First-principles data

Calculations on ordered Ge0.125Si0.875C (space group P3m1, trigonal) with GFN1-xTB (tight binding) yield a mean electron mass of 0.54 electron masses. With LDA, we obtain for BN (space group P-6m2) (+3% biaxial strain in the (0001) plane) (remark: doubtful) a mean electron mass of 0.82 electron masses. Calculations on Zr6SiGeO16 (space group C2, monoclinic) (fixed Zr6TiGeO16 cell) with PBE (remark: doubtful) yield a mean electron mass of 1.67 electron masses. Calculations on Sn2HfGeSi2N8 (space group Pm) (+0.8% biaxial strain in the (001) plane) with LDA yield a mean electron mass of 0.32 electron masses. With mBJ, we obtain for SnGeS4 (space group P-3m1) (+2.25% shear strain between [11-20] and [0001]) (remark: doubtful) a mean electron mass of 0.51 electron masses. With PBEsol, we obtain for BWO (space group Cmce, orthorhombic) (remark: doubtful) a mean electron mass of 0.32 electron masses. Calculations on GaInO3 (space group Cm, monoclinic) (uniaxial strain ∥ [010]: +2%) with r2SCAN yield a mean electron mass of 0.21 electron masses. Calculations on ordered Ta0.75Nb0.25N (space group C2, monoclinic) with PBEsol (remark: doubtful) yield a mean electron mass of 0.49 electron masses. Calculations on ZnIn2Se4 (space group Ama2) with PBE+D3 yield a mean electron mass of 0.11 electron masses. With PBEsol, we obtain for rock-salt sodium bromide a mean electron mass of 0.31 electron masses. With PBE, we obtain for TiSnPb2O6 (space group P4mm, tetragonal) a mean electron mass of 0.53 electron masses. With r2SCAN, we obtain for Zn2SnO4 (space group Pbam) (+1% biaxial strain in the (001) plane) a mean electron mass of 0.21 electron masses. Measurements on unstrained Zn2SnO4 (Fd-3m) find an electron mass of 0.23 m_e. With PBE+D3(BJ), we obtain for SnTiS4 (space group P3m1, trigonal) a mean electron mass of 0.77 electron masses. With PBEsol, we obtain for thallous iodide (space group F-43m, cubic) a mean electron mass of 0.66 electron masses. With LDA, we obtain for CdMnSeTe (space group R3m) (remark: not the ground state) a mean electron mass of 0.69 electron masses. With GLLB-SC, we obtain for a freestanding sheet of Ga3TeSeS (+1.5% in-plane biaxial strain) a mean electron mass of 0.21 electron masses. Calculations on InGaAl2N4 (space group P3m1) with LAK yield a mean electron mass of 0.26 electron masses. With PBE, we obtain for ordered In1.5Ga0.5O3 (space group R3, rhombohedral) (remark: doubtful: the differences between the cells may be largely numerical noise or rounding) a mean electron mass of 0.15 electron masses. With rev-vdW-DF2, we obtain for ScGe2SbS5 (space group P3m1, trigonal) (remark: doubtful) a mean electron mass of 0.77 electron masses. Calculations on ordered In0.625Ga0.375S (space group C2, monoclinic) with PBE yield a mean electron mass of 0.32 electron masses. Calculations on ordered Ga0.75Al0.25N (space group Pm, monoclinic) (biaxial ε_∥ = -2%, (001) plane) with PBE yield a mean electron mass of 0.21 electron masses. Calculations on a sheet of Mg2Br3Cl with GLLB-SC yield a mean electron mass of 0.40 electron masses. Calculations on YIn3Sc4N8 (space group Pm, monoclinic) with r2SCAN (remark: doubtful) yield a mean electron mass of 0.46 electron masses. Calculations on Sc2AlLaO6 (space group P3m1, trigonal) with PBE yield a mean electron mass of 1.97 electron masses.